Simulation summary

Formula & Symmetry & System & Theory & Remark & Result & experiment \\
\hline
(010) CuSnZr surface & Pnma & - & r2SCAN+rVV10 & - & work function Φ 4.30 eV & - \\
Hf2V3Co & R-3m & - & r2SCAN & - & average vacancy-set energy 3.64 eV & - \\
InPd$_{2}$ & Pnma & neutral palladium vacancy defect & PBEsol & - & change in total supercell magnetisation on introducing a vacancy 0.00 μB & - \\
B$_{2}$CaPd$_{8}$Y & P6/mmm & - & r2SCAN & - & E$_{f}$ -0.61 eV atom⁻¹ & - \\
NaNb$_{6}$Se$_{8}$ & P$\bar{3}$ & metal: Na, role: anode & r2SCAN & - & average voltage vs. Na down to 0.05 V 0.97 V; gravimetric Na capacity (0.05 V lower cut-off) 332 mAh/g; volume change on Na uptake down to 0.05 V 137 % & - \\
(11$\bar{2}$) Fe$_{4}$Rh$_{3}$ surface & C2/m & - & r2SCAN & - & work function Φ 4.65 eV & - \\
ZnTiNb2O8 & C2/c & (010) surface, on: cation & r2SCAN & - & H$_{2}$O adsorption energy (ΔE$_{ads}$) at a cationic metal or metalloid center -1.13 eV; NH$_{3}$ adsorption energy (ΔE$_{ads}$) at a cationic metal or metalloid center -1.30 eV; adsorption energy difference (H$_{2}$O minus NH$_{3}$) at a metal or metalloid cation site 0.17 eV & - \\
HgTe$_{3}$Zn$_{2}$ & Cc & oxygen interstitial defect & the study of a defect in DD-RSH-CAM (with r2SCAN+rVV10's lattice and size correction) & - & DD-RSH-CAM acceptor transition level of the defect relative to the valence band maximum 1.26 eV; deepest defect level from the nearest band edge (DD-RSH-CAM) 0.54 eV & - \\
magnesium monoxide & Fm$\bar{3}$m & - & r2SCAN+U & - & compression modulus 167 GPa & bulk modulus = 160 GPa (periclase, isothermal) \\
B$_{4}$CrV & P6/mmm & - & r2SCAN & - & atomic volume 7.9 A^3/atom & - \\
(111) Cs$_{2}$Se$_{4}$W surface & Pnma & - & r2SCAN+rVV10 & - & surface energy per unit area 0.24 J m⁻² & - \\
Fe$_{7}$Ti & Im$\bar{3}$m & - & r2SCAN & - & net spin moment 1.93 μ_B/atom & - \\
(11$\bar{2}$0) Al$_{5}$Cu$_{4}$Zn surface & P$\bar{3}$m1 & - & r2SCAN & - & surface energy per unit area 1.17 J m⁻² & - \\
Rh$_{3}$SnSr$_{2}$ & R$\bar{3}$m & - & r2SCAN & - & calculated density 8.11 g/cm3; E$_{compound}$ − E$_{competing}$ phases -5 meV per atom; atomization energy per atom 4.36 eV atom⁻¹; N(E$_{F}$) 0.55 per eV per atom & - \\
YO(OH) & P21/m & (001) surface & r2SCAN & - & IP 4.89 eV & - \\
(21$\bar{3}$0) Au$_{3}$CaPd$_{2}$ surface & P6/mmm & - & r2SCAN & - & surface energy per unit area 1.08 J m⁻² & - \\
ZrSi26C27 & F-43m & - & r2SCANh & - & net spin moment 0.00 μ_B/atom & - \\
β-cadmium indium selenide & I$\bar{4}$ & no spin & r2SCAN+rVV10 & - & calculated density 5.46 g/cm3; atomization energy per atom 3.20 eV atom⁻¹ & CdIn2Se4 (β, I-4): density = 5.54 g/cm³ \\
Rh$_{5}$Ti & Cmmm & - & r2SCAN & - & compression modulus 259 GPa & - \\
(013) Co$_{2}$NbY$_{2}$ surface & Immm & - & r2SCAN & - & work function Φ 3.58 eV & - \\
CsHgLuTe$_{3}$ & Cmcm & - & r2SCAN+rVV10 & - & atomic volume 35.8 A^3/atom & - \\
(211) Ga$_{2}$MnTi surface & P4/mmm & - & r2SCAN & - & surface energy per unit area 1.59 J m⁻² & - \\
(102) CuLaNiSn$_{2}$ surface & P4/nmm & no spin & r2SCAN & perhaps lowered by a distortion & surface energy per unit area 1.09 J m⁻² & - \\
tetracalcium diphosphate monoxide & P2$_{1}$ & - & r2SCAN & - & compression modulus 85 GPa & - \\